## φ-AgIn2(101) in No. 140, 4.3 Å thick film
revPBE results
remark: doubtful
average DOS within approximately ±0.2 eV of the Fermi level: 0.594 states/eV per atom

## Ni in Fm-3m, (111) surface, 17.8 Å film
DFT (LDA) results
average DOS within approximately ±0.2 eV of the Fermi level: 1.731 states/eV per atom
near-EF spin polarization: -78.14 %
largest atomic spin magnetic moment: 0.610 μ_B

## calcium beryllium germanide CaBe2Ge2 in No. 129, (100) face, 8.1 Å thick film
DFT (r2SCAN) results
remark: doubtful
average DOS within approximately ±0.2 eV of the Fermi level: 0.241 states/eV per atom

## B20 PtAl
DFT-PBE results
remark: doubtful
average DOS within approximately ±0.2 eV of the Fermi level: 0.182 states/eV per atom

## AgRu in P-6m2, (11-20) surface, 4.0 Å film
DFT-PBE results
average DOS within approximately ±0.2 eV of the Fermi level: 1.727 states/eV per atom

## CuAl4 in C2/m
DFT-PBE results
average DOS within approximately ±0.2 eV of the Fermi level: 0.353 states/eV per atom

## CoNiAl2 intermetallic, (110) thin film, thickness: approx. 10 Å
DFT-PBEsol results
average DOS within approximately ±0.2 eV of the Fermi level: 0.587 states/eV per atom
near-EF spin polarization: 7.11 %
largest atomic spin magnetic moment: 0.264 μ_B

## molybdenum phosphide MoP in No. 194, (10-10) face, 5.5 Å thick film
PW91 results
average DOS within approximately ±0.2 eV of the Fermi level: 0.747 states/eV per atom

## In(001) in No. 139, 20.2 Å thick film
DFT (r2SCAN) results
remark: doubtful
average DOS within approximately ±0.2 eV of the Fermi level: 0.399 states/eV per atom

## SrCa5 in C2/m, (100) surface, 13.0 Å film
DFT-PBEsol results
average DOS within approximately ±0.2 eV of the Fermi level: 1.119 states/eV per atom

## palladium nickel silicide PdNiSi2 in No. 26
DFT (r2SCAN) results
average DOS within approximately ±0.2 eV of the Fermi level: 0.236 states/eV per atom

## ordered Hf0.5Zr0.5N(110) in No. 123, 4.5 Å thick film
PW91 results
average DOS within approximately ±0.2 eV of the Fermi level: 0.496 states/eV per atom

## CuZn, (110) film, about 8 Å thick, with Ag for the outermost Cu
DFT-PBEsol results
average DOS within approximately ±0.2 eV of the Fermi level: 0.375 states/eV per atom

## corundum-type V2O3(0001), 7.2 Å thick film
DFT-PBE results
average DOS within approximately ±0.2 eV of the Fermi level: 0.553 states/eV per atom
near-EF spin polarization: 89.75 %
largest atomic spin magnetic moment: 1.773 μ_B

## tantalum tungsten selenide TaWSe4 in No. 8, 2D sheet, 1 ML
DFT-PBEsol results
average DOS within approximately ±0.2 eV of the Fermi level: 0.536 states/eV per atom

## WMo3SeTe7 in No. 6, 2D sheet, 2 layers thick
vdW-DF-cx results
average DOS within approximately ±0.2 eV of the Fermi level: 0.297 states/eV per atom

## NaFeAs in P4/nmm, (100) surface, 7.7 Å film
DFT (LDA) results
remark: doubtful
average DOS within approximately ±0.2 eV of the Fermi level: 1.187 states/eV per atom

## tantalum carbide Ta2C, (10-10) thin film, thickness ≈ 8 Å, W substituted for the outermost Ta
DFT-PBE results
average DOS within approximately ±0.2 eV of the Fermi level: 0.616 states/eV per atom

## TaMoCN in No. 187
DFT-PBEsol results
average DOS within approximately ±0.2 eV of the Fermi level: 0.481 states/eV per atom
⟨vF⟩: 4.980 10⁵ m/s

## iron antimonide FeSb2 in No. 58, (010) face, 9.8 Å thick film
DFT-PBE results
average DOS within approximately ±0.2 eV of the Fermi level: 0.786 states/eV per atom
near-EF spin polarization: -34.39 %
largest atomic spin magnetic moment: 2.010 μ_B

## Nb3Mo4 intermetallic in No. 12
DFT-PBEsol results
average DOS within approximately ±0.2 eV of the Fermi level: 0.555 states/eV per atom

## molybdenum phosphide MoP4 in No. 15, (001) face, 8.2 Å thick film
DFT (LDA) results
average DOS within approximately ±0.2 eV of the Fermi level: 0.391 states/eV per atom

## CoFe intermetallic, (110) thin film, thickness ≈ 10 Å, Pt substituted for the outermost Fe
DFT-PBEsol results
average DOS within approximately ±0.2 eV of the Fermi level: 0.914 states/eV per atom
near-EF spin polarization: -55.07 %
largest atomic spin magnetic moment: 2.749 μ_B

## Zr4CN in Cmmm, (010) surface, 11.5 Å film
DFT-PBEsol results
average DOS within approximately ±0.2 eV of the Fermi level: 0.795 states/eV per atom